Calculated properties

According to scalar-relativistic r2SCAN, an isolated pair of neutral Xe and Bi atoms (lowest electronic state found, spin-unrestricted) has an expectation value of S² (4 Å apart) of 3.75.

At the r2SCAN+rVV10 level, a single Pt atom adsorbed on clean TiN(100) (remark: this method missed its lab check on metal adatoms; the program warned about an electronic state) shows an adsorption energy from the free atom (negative if bound) of -4.258 eV.